Relaxed structures from a DFT study of interstitial Be at the Ga core of the 30° Shockley partial in GaSb (F-43m)

They can include metastable forms and reference structures, such as a clean host or a free molecule. Learned potentials proposed many of the starting structures, and made any amorphous part.

The defect in the dipole's cell (BeGa288Sb288, charge +2), relaxed in r2SCAN:
577
Lattice="23.1983 -21.2788 1.0439 21.9976 21.2788 -0.9209 0 0 17.3492" pbc="T T T"
Sb 13.511 10.185 -0.391
Ga 16.036 11.054 -0.253
Ga 31.07 11.063 -0.313
Sb 18.599 6.639 -0.202
Sb 26.127 6.619 -0.171
Ga 21.109 7.51 -0.169
Ga 28.623 7.497 -0.226
Sb 21.08 10.168 -0.183
Sb 28.587 10.151 -0.232
Ga 23.586 11.044 -0.179
Sb 16.064 13.72 -0.221
Ga 26.088 14.586 -0.172
Ga 18.667 3.984 -0.128
Ga 26.207 3.963 -0.11
Sb 23.588 13.704 -0.14
Ga 18.587 14.592 -0.149
Sb 26.116 17.245 -0.089
Sb 18.655 17.253 -0.053
Ga 23.833 0.429 0.049
Ga 21.175 18.154 -0.032
Ga 16.457 0.452 0.059
Sb 14.013 -0.479 0.15
Ga 14.033 -3.143 0.306
Ga 29.073 -3.034 0.26
Sb 31.69 -7.494 0.431
Sb 34.211 -3.866 0.427
Ga 11.606 -6.827 0.502
Ga 34.206 -6.554 0.532
Sb 11.623 -4.213 0.508
Sb 9.074 -7.582 0.638
Ga 6.604 -3.127 0.768
Ga 36.755 -3.057 0.93
Sb 6.647 -0.449 0.931
Ga 4.211 0.486 1.047
Sb 44.59 -0.457 1.188
Ga 42.113 0.449 1.259
Sb 4.564 3.127 1.307
Ga 7.12 3.996 1.373
Sb 36.947 -0.408 1.461
Sb 7.178 6.657 1.479
Ga 37.322 4.053 1.623
Sb 37.352 6.691 1.666
Ga 9.714 7.507 1.691
Sb 12.354 3.049 1.83
Sb 34.831 3.215 1.834
Ga 32.347 7.566 1.806
Sb 32.336 10.204 1.829
Ga 12.252 11.103 1.751
Ga 29.969 3.944 1.947
Ga 14.861 3.979 1.947
Sb 14.805 6.639 1.859
Sb 29.886 6.607 1.923
Sb 17.305 10.178 1.929
Ga 27.336 11.033 1.944
Sb 10.361 -0.672 2.004
Sb 32.482 -0.387 1.99
Sb 22.368 6.625 2.008
Ga 17.323 7.518 1.951
Ga 24.871 7.501 1.997
Sb 24.836 10.157 1.986
Ga 19.82 11.051 1.983
Sb 19.836 13.712 2.024
Sb 27.327 13.687 1.978
Ga 22.345 14.595 2.039
Ga 27.656 0.42 2.116
Sb 19.938 3.093 2.064
Sb 27.47 3.08 2.058
Ga 22.441 3.969 2.073
Sb 22.398 17.255 2.132
Ga 24.904 18.153 2.106
Sb 25.15 -0.449 2.199
Ga 20.094 0.443 2.24
Sb 17.605 -0.447 2.288
Ga 12.73 0.441 2.263
Sb 20.26 -18.165 2.392
Ga 22.764 -17.261 2.352
Sb 22.835 -14.605 2.439
Ga 25.346 -13.717 2.445
Ga 22.833 -6.637 2.442
Sb 22.773 -3.981 2.37
Ga 17.751 -3.102 2.397
Ga 25.277 -3.102 2.37
Ga 17.848 -13.708 2.501
Sb 17.853 -11.058 2.527
Sb 25.373 -11.057 2.477
Ga 20.352 -10.174 2.479
Ga 27.889 -10.174 2.521
Sb 20.331 -7.519 2.459
Sb 27.885 -7.512 2.493
Ga 15.311 -6.661 2.539
Sb 15.269 -4.006 2.483
Sb 30.362 -3.955 2.463
Ga 32.861 -2.985 2.513
Ga 30.401 -6.617 2.573
Ga 10.332 -3.261 2.614
Sb 32.939 -11.091 2.684
Ga 12.846 -10.223 2.664
Sb 12.832 -7.58 2.695
Sb 35.472 -7.494 2.735
Ga 7.821 -6.713 2.823
Ga 34.771 0.681 2.798
Sb 7.836 -4.069 2.883
Ga 38.004 -6.653 2.98
Ga 8.106 0.458 2.993
Sb 38.059 -3.988 3.077
Ga 40.606 -3.13 3.166
Sb 3.048 -0.456 3.219
Ga 0.576 0.459 3.291
Sb 40.883 -0.473 3.414
Sb 8.428 3.074 3.528
Ga 38.423 0.416 3.571
Sb 38.535 3.101 3.749
Ga 10.995 3.889 3.923
Sb 10.99 6.58 3.892
Ga 36.11 7.554 3.855
Sb 13.511 10.185 3.947
Ga 33.599 4.151 4.016
Sb 33.591 6.763 3.976
Ga 13.51 7.505 4.002
Ga 31.086 11.056 4.02
Sb 31.185 3.083 4.145
Sb 18.592 6.632 4.136
Ga 28.635 7.5 4.097
Sb 28.595 10.157 4.099
Ga 16.033 11.061 4.086
Sb 16.054 13.729 4.121
Ga 31.302 0.402 4.25
Sb 16.145 3.093 4.159
Ga 18.66 3.975 4.212
Ga 26.208 3.965 4.217
Sb 26.136 6.622 4.162
Ga 21.104 7.507 4.169
Sb 21.08 10.167 4.154
Ga 23.587 11.047 4.158
Sb 23.598 13.708 4.196
Ga 18.577 14.595 4.195
Ga 26.102 14.593 4.164
Sb 26.153 17.256 4.244
Sb 23.713 3.088 4.25
Sb 18.636 17.256 4.298
Ga 21.154 18.152 4.313
Sb 28.817 -0.451 4.365
Sb 21.398 -0.447 4.39
Ga 16.288 0.447 4.427
Ga 23.889 0.435 4.359
Sb 23.997 -18.157 4.517
Ga 26.518 -17.254 4.526
Ga 21.51 -3.101 4.528
Sb 13.787 -0.474 4.544
Ga 19.022 -17.266 4.578
Sb 26.595 -14.597 4.618
Ga 21.585 -13.719 4.615
Sb 21.601 -11.061 4.646
Ga 24.108 -10.177 4.642
Sb 24.092 -7.52 4.62
Ga 19.076 -6.643 4.63
Ga 26.604 -6.643 4.646
Sb 19.017 -3.989 4.562
Sb 26.548 -3.987 4.563
Ga 14.006 -3.124 4.646
Ga 29.057 -3.094 4.598
Sb 19.085 -14.609 4.654
Ga 29.119 -13.716 4.681
Sb 29.157 -11.051 4.703
Ga 16.603 -10.183 4.706
Sb 16.582 -7.532 4.693
Sb 14.117 -11.089 4.799
Ga 31.683 -10.169 4.825
Sb 31.698 -7.491 4.766
Ga 11.544 -6.652 4.848
Sb 34.24 -3.86 4.751
Ga 34.216 -6.551 4.862
Sb 11.518 -3.981 4.86
Sb 9.067 -7.574 4.975
Ga 6.665 -3.141 5.099
Sb 6.911 -0.474 5.21
Ga 36.805 -3.085 5.253
Ga 4.412 0.457 5.339
Ga 34.876 0.691 5.296
Sb 44.511 -0.458 5.558
Ga 42.033 0.451 5.647
Sb 4.591 3.116 5.633
Sb 37.175 -0.467 5.734
Ga 7.134 3.987 5.692
Sb 7.188 6.652 5.804
Ga 37.341 4.065 5.935
Sb 37.363 6.7 6.005
Ga 9.72 7.506 6.021
Sb 34.869 3.207 6.103
Ga 12.251 11.105 6.087
Sb 12.316 3.03 6.187
Sb 14.792 6.624 6.203
Ga 32.352 7.568 6.179
Sb 32.336 10.207 6.181
Ga 14.842 3.956 6.293
Ga 29.935 3.979 6.304
Sb 22.372 6.625 6.342
Sb 29.877 6.634 6.269
Ga 17.314 7.508 6.289
Ga 24.874 7.499 6.33
Sb 17.301 10.171 6.264
Sb 24.836 10.155 6.322
Ga 19.819 11.045 6.319
Ga 27.336 11.026 6.279
Sb 27.322 13.68 6.321
Sb 32.702 -0.398 6.403
Sb 19.944 3.094 6.398
Sb 27.452 3.087 6.4
Ga 22.445 3.969 6.408
Sb 19.839 13.707 6.357
Ga 22.348 14.594 6.371
Ga 24.914 18.157 6.43
Ga 20.123 0.443 6.532
Ga 27.582 0.431 6.529
Sb 22.407 17.254 6.459
Sb 17.641 -0.452 6.557
Sb 25.099 -0.455 6.567
Sb 20.246 -18.163 6.736
Ga 22.753 -17.26 6.695
Sb 22.767 -3.984 6.712
Ga 17.754 -3.106 6.72
Ga 25.271 -3.107 6.712
Sb 22.828 -14.604 6.779
Ga 17.856 -13.703 6.836
Ga 25.339 -13.711 6.785
Sb 25.371 -11.053 6.815
Ga 20.353 -10.173 6.82
Sb 20.327 -7.519 6.804
Sb 27.887 -7.512 6.83
Ga 22.83 -6.64 6.784
Sb 15.273 -4.01 6.802
Sb 30.372 -3.956 6.804
Ga 12.566 0.425 6.764
Sb 17.855 -11.053 6.868
Ga 27.888 -10.173 6.861
Ga 15.318 -6.665 6.864
Ga 30.406 -6.621 6.908
Ga 32.89 -3.029 6.851
Sb 32.94 -11.092 7.019
Ga 12.846 -10.225 6.966
Sb 12.835 -7.584 6.959
Sb 35.466 -7.493 7.075
Ga 10.303 -3.257 7.138
Ga 7.815 -6.724 7.168
Ga 37.996 -6.652 7.332
Sb 7.813 -4.083 7.257
Sb 38.042 -3.987 7.444
Ga 40.584 -3.117 7.518
Sb 3.102 -0.449 7.483
Ga 7.936 0.484 7.497
Ga 0.624 0.459 7.573
Sb 10.287 -0.664 7.751
Sb 40.773 -0.454 7.809
Sb 8.389 3.096 7.885
Ga 38.288 0.478 7.976
Sb 38.511 3.138 8.1
Sb 10.979 6.588 8.234
Ga 36.105 7.567 8.191
Ga 10.973 3.902 8.272
Ga 33.633 4.02 8.316
Sb 33.619 6.673 8.311
Ga 13.503 7.508 8.341
Sb 13.509 10.187 8.284
Ga 28.621 7.501 8.447
Sb 28.588 10.154 8.441
Ga 16.036 11.054 8.423
Ga 31.073 11.061 8.359
Ga 31.378 0.47 8.546
Sb 16.165 3.09 8.495
Sb 31.171 3.116 8.484
Ga 18.669 3.984 8.546
Sb 18.6 6.639 8.472
Sb 26.125 6.622 8.503
Ga 21.111 7.509 8.505
Sb 21.081 10.167 8.491
Ga 23.588 11.044 8.496
Sb 16.063 13.72 8.456
Sb 23.588 13.703 8.535
Ga 18.585 14.593 8.526
Ga 26.089 14.584 8.503
Sb 23.703 3.085 8.592
Ga 26.198 3.967 8.564
Sb 26.117 17.243 8.586
Sb 18.654 17.254 8.623
Ga 21.174 18.154 8.644
Sb 21.337 -0.448 8.743
Sb 28.891 -0.447 8.684
Ga 23.829 0.43 8.718
Ga 16.461 0.452 8.733
Sb 24.007 -18.158 8.845
Sb 14.016 -0.479 8.825
Ga 19.015 -17.266 8.923
Ga 26.527 -17.258 8.851
Sb 26.599 -14.601 8.947
Sb 19.001 -3.985 8.902
Sb 26.552 -3.983 8.901
Ga 21.497 -3.101 8.868
Ga 29.064 -3.096 8.937
Sb 19.08 -14.608 8.996
Ga 21.581 -13.72 8.956
Ga 29.126 -13.729 9.011
Sb 21.604 -11.062 8.984
Sb 29.156 -11.062 9.039
Ga 16.592 -10.184 9.045
Ga 24.11 -10.177 8.981
Sb 16.565 -7.531 9.035
Sb 24.097 -7.519 8.958
Ga 19.061 -6.641 8.97
Ga 26.608 -6.641 8.983
Ga 14.034 -3.143 8.98
Sb 14.094 -11.063 9.138
Sb 31.689 -7.5 9.108
Sb 34.222 -3.88 9.109
Ga 31.68 -10.177 9.162
Ga 11.607 -6.827 9.176
Ga 34.207 -6.566 9.209
Sb 11.623 -4.213 9.182
Sb 9.075 -7.584 9.311
Ga 6.604 -3.127 9.443
Ga 36.766 -3.047 9.607
Sb 6.647 -0.449 9.606
Ga 4.211 0.486 9.722
Sb 44.588 -0.457 9.867
Ga 42.109 0.446 9.943
Sb 4.563 3.126 9.982
Ga 7.119 3.996 10.048
Sb 36.94 -0.404 10.104
Sb 7.177 6.657 10.154
Ga 37.316 4.056 10.305
Sb 37.353 6.694 10.342
Ga 9.713 7.506 10.366
Ga 12.251 11.102 10.427
Sb 12.355 3.049 10.505
Sb 34.83 3.221 10.508
Sb 14.805 6.64 10.534
Ga 32.356 7.563 10.481
Sb 32.337 10.203 10.504
Ga 14.861 3.979 10.622
Sb 29.882 6.633 10.608
Ga 17.323 7.517 10.626
Sb 17.305 10.178 10.604
Ga 27.338 11.03 10.622
Sb 10.362 -0.672 10.679
Sb 19.939 3.093 10.74
Sb 27.457 3.086 10.737
Ga 29.941 3.979 10.677
Sb 22.37 6.624 10.684
Ga 24.873 7.5 10.675
Sb 24.838 10.157 10.662
Ga 19.821 11.05 10.657
Sb 19.836 13.711 10.697
Sb 27.328 13.685 10.654
Ga 22.345 14.594 10.713
Sb 32.506 -0.443 10.787
Ga 27.611 0.431 10.842
Ga 22.443 3.968 10.752
Sb 22.399 17.254 10.807
Ga 24.905 18.152 10.78
Sb 25.12 -0.453 10.882
Ga 12.731 0.441 10.937
Ga 20.1 0.443 10.918
Ga 22.762 -17.263 11.028
Sb 22.769 -3.983 11.045
Sb 17.61 -0.446 10.963
Sb 20.259 -18.166 11.069
Sb 22.833 -14.608 11.114
Ga 25.343 -13.72 11.12
Sb 20.329 -7.52 11.135
Ga 22.831 -6.639 11.118
Ga 17.753 -3.101 11.072
Ga 25.273 -3.106 11.05
Ga 17.847 -13.707 11.177
Sb 17.853 -11.057 11.202
Sb 25.369 -11.062 11.152
Ga 20.351 -10.175 11.154
Ga 27.884 -10.182 11.196
Sb 27.876 -7.523 11.169
Ga 15.312 -6.66 11.215
Sb 15.27 -4.005 11.158
Sb 30.346 -3.977 11.151
Ga 32.854 -3.057 11.203
Ga 12.846 -10.221 11.34
Ga 30.391 -6.637 11.25
Ga 10.333 -3.262 11.289
Ga 34.796 0.699 11.293
Sb 32.938 -11.093 11.36
Sb 12.832 -7.578 11.37
Sb 35.469 -7.495 11.416
Ga 7.821 -6.714 11.496
Sb 7.837 -4.07 11.557
Ga 38.002 -6.655 11.658
Ga 8.107 0.458 11.667
Sb 38.056 -3.991 11.755
Ga 40.603 -3.129 11.842
Sb 3.048 -0.457 11.894
Ga 0.576 0.457 11.967
Sb 40.865 -0.473 12.094
Ga 38.39 0.393 12.224
Sb 8.428 3.074 12.203
Sb 38.531 3.083 12.422
Ga 36.107 7.556 12.529
Ga 10.995 3.889 12.597
Sb 10.99 6.58 12.567
Sb 13.511 10.184 12.623
Ga 33.607 4.157 12.661
Sb 33.588 6.768 12.661
Ga 13.51 7.504 12.677
Ga 31.087 11.057 12.695
Sb 16.146 3.093 12.834
Sb 31.19 3.093 12.835
Sb 18.592 6.632 12.811
Sb 26.137 6.622 12.841
Ga 21.104 7.507 12.844
Ga 28.635 7.501 12.792
Sb 21.081 10.166 12.828
Sb 28.596 10.157 12.782
Ga 23.588 11.046 12.833
Ga 16.033 11.06 12.762
Sb 16.054 13.728 12.796
Ga 26.103 14.593 12.839
Sb 23.715 3.087 12.931
Ga 18.661 3.974 12.888
Ga 26.21 3.965 12.91
Sb 23.599 13.708 12.87
Ga 18.578 14.593 12.868
Sb 26.154 17.255 12.919
Ga 31.259 0.415 12.958
Sb 18.636 17.253 12.97
Ga 21.153 18.15 12.987
Sb 28.79 -0.451 13.066
Sb 21.398 -0.446 13.074
Ga 16.29 0.447 13.102
Ga 23.89 0.435 13.056
Sb 23.997 -18.158 13.192
Ga 26.518 -17.255 13.201
Sb 19.018 -3.988 13.238
Sb 26.543 -3.989 13.243
Ga 21.511 -3.101 13.206
Sb 13.788 -0.474 13.218
Ga 19.015 -17.271 13.253
Sb 19.082 -14.614 13.329
Sb 26.594 -14.599 13.293
Ga 21.582 -13.722 13.29
Sb 21.599 -11.063 13.321
Ga 24.106 -10.179 13.317
Sb 24.089 -7.522 13.296
Ga 19.076 -6.643 13.306
Ga 26.6 -6.645 13.323
Ga 14.006 -3.124 13.321
Ga 29.051 -3.095 13.286
Ga 29.118 -13.718 13.356
Sb 29.155 -11.054 13.379
Ga 16.603 -10.182 13.382
Sb 16.582 -7.532 13.369
Sb 31.694 -7.495 13.445
Sb 34.231 -3.866 13.447
Sb 14.117 -11.088 13.475
Ga 31.681 -10.172 13.501
Ga 11.544 -6.651 13.523
Ga 34.21 -6.553 13.545
Sb 11.519 -3.98 13.535
Sb 9.067 -7.574 13.649
Ga 6.665 -3.142 13.773
Ga 34.79 0.666 13.804
Ga 36.798 -3.078 13.925
Sb 6.912 -0.474 13.884
Ga 4.414 0.457 14.013
Sb 44.507 -0.459 14.232
Ga 42.028 0.449 14.316
Sb 4.592 3.115 14.308
Sb 37.112 -0.454 14.402
Ga 7.135 3.987 14.367
Sb 7.189 6.652 14.479
Ga 37.332 4.048 14.602
Sb 37.357 6.687 14.675
Ga 9.72 7.506 14.697
Sb 34.854 3.187 14.774
Ga 12.251 11.105 14.763
Sb 12.316 3.03 14.862
Sb 14.792 6.623 14.877
Ga 32.341 7.576 14.854
Sb 17.302 10.17 14.939
Sb 32.334 10.212 14.858
Ga 14.842 3.955 14.967
Ga 29.963 3.951 15.028
Sb 22.372 6.625 15.018
Sb 29.881 6.613 14.956
Ga 17.314 7.507 14.964
Ga 24.874 7.499 15.008
Sb 24.836 10.155 14.998
Ga 19.819 11.044 14.993
Ga 27.335 11.028 14.959
Sb 19.839 13.706 15.031
Sb 27.322 13.681 14.997
Ga 22.349 14.593 15.045
Sb 19.944 3.094 15.074
Sb 27.465 3.078 15.081
Ga 22.446 3.969 15.087
Sb 22.408 17.254 15.133
Ga 24.914 18.158 15.104
Sb 17.64 -0.452 15.234
Sb 32.618 -0.332 15.158
Ga 20.121 0.443 15.213
Sb 25.119 -0.45 15.258
Ga 27.612 0.422 15.271
Sb 20.245 -18.165 15.409
Ga 22.752 -17.261 15.369
Sb 22.769 -3.983 15.389
Ga 17.754 -3.106 15.395
Ga 25.272 -3.103 15.395
Ga 12.565 0.425 15.438
Sb 22.828 -14.604 15.453
Ga 17.849 -13.708 15.51
Ga 25.338 -13.711 15.46
Sb 17.853 -11.057 15.543
Sb 25.371 -11.052 15.49
Ga 20.351 -10.175 15.495
Ga 27.888 -10.17 15.536
Sb 20.327 -7.52 15.479
Sb 27.888 -7.509 15.505
Ga 15.318 -6.664 15.539
Ga 22.83 -6.639 15.461
Sb 15.272 -4.01 15.478
Sb 30.372 -3.946 15.487
Ga 32.875 -2.974 15.521
Ga 12.846 -10.225 15.641
Sb 12.835 -7.584 15.635
Ga 30.405 -6.611 15.583
Sb 32.94 -11.092 15.695
Sb 35.466 -7.493 15.753
Ga 7.814 -6.724 15.842
Ga 10.303 -3.257 15.813
Sb 7.813 -4.083 15.932
Ga 37.996 -6.65 16.006
Sb 38.039 -3.983 16.114
Ga 40.583 -3.125 16.19
Sb 3.103 -0.449 16.156
Ga 0.625 0.459 16.244
Ga 7.935 0.484 16.172
Sb 10.286 -0.665 16.425
Sb 40.773 -0.462 16.478
Ga 38.287 0.467 16.639
Sb 8.39 3.096 16.56
Sb 38.507 3.131 16.768
Ga 10.973 3.901 16.947
Sb 10.98 6.587 16.908
Ga 36.106 7.56 16.861
Ga 33.567 4.037 16.99
Sb 33.612 6.684 16.985
Ga 13.504 7.506 17.015
Ga 34.699 0.9 17.055
Be 31.38 0.476 17.224
Sb 31.185 2.945 17.156
Sb 16.164 3.09 17.17
Sb 23.708 3.084 17.268
Sb 21.34 -0.447 17.42
Sb 29.06 -0.384 17.361
Sb 24.008 -18.157 17.519
Ga 26.528 -17.258 17.526
Ga 21.497 -3.101 17.543
Ga 19.015 -17.267 17.597
Sb 26.6 -14.6 17.621
Ga 21.581 -13.719 17.63
Sb 24.105 -7.511 17.633
Ga 19.061 -6.641 17.644
Sb 19.001 -3.985 17.577
Sb 26.572 -3.964 17.576
Sb 19.079 -14.609 17.668
Ga 29.127 -13.727 17.686
Sb 21.606 -11.059 17.659
Sb 29.158 -11.059 17.713
Ga 16.591 -10.185 17.719
Ga 24.113 -10.171 17.656
Sb 16.565 -7.532 17.71
Ga 26.618 -6.624 17.658
Sb 14.093 -11.068 17.812
Ga 31.681 -10.172 17.836
